Calculated properties

[r²SCAN+SOC] Sc8SiAs3Te4 (space group R-3m), I substituting for Te (site 1 of 2), 1 in 8: electronic DOS in a window of about ±0.4 eV centered on the Fermi energy = 0.435 states/eV per atom